First-principles data

TaCu [Cmcm] was studied in DFT-PBEsol (remark: without LO-TO splitting), where its highest Γ-point phonon frequency equals 254 cm^-1.
Within hybrid DFT (HSE06), SrPtSn<sub>2</sub>Si [I4mm, tetragonal] (on the lattice of BaPtSn2Si) (remark: without LO-TO splitting) is found to have a highest Γ-point phonon frequency of 338 cm^-1.
Within MACE-MPA-0 (machine-learned potential), TaRu<sub>2</sub>In [Fm-3m, cubic] (remark: without LO-TO splitting) is found to have a highest Γ-point phonon frequency of 231 cm^-1.
IF<sub>3</sub> [Cmc2<sub>1</sub>, orthorhombic] (at 4 GPa) was studied in DFT (LDA) (remark: doubtful: it relaxed to a cell whose proportions differ from the given one's by over 8%; without LO-TO splitting), where its highest Γ-point phonon frequency equals 558 cm^-1.
SnSi<sub>7</sub> [Amm2, orthorhombic] (+1.5% uniaxial strain along [001]) was studied in DFT (r2SCAN) (remark: without LO-TO splitting), where its highest Γ-point phonon frequency equals 492 cm^-1.
Within PET-OMAD-S (machine-learned potential), BePbSb<sub>2</sub> [I-42d, tetragonal] (+1% biaxial strain in the (100) plane) (remark: without LO-TO splitting) is found to have a highest Γ-point phonon frequency of 486 cm^-1.
Within PET-OMAD-S (machine-learned potential), BeMg<sub>3</sub>SeTe<sub>3</sub> [Cm, monoclinic] (remark: without LO-TO splitting) is found to have a highest Γ-point phonon frequency of 426 cm^-1.
Zr3N4 [R-3m] was studied in PET-OMAD-S (machine-learned potential) (remark: without LO-TO splitting), where its highest Γ-point phonon frequency equals 693 cm^-1.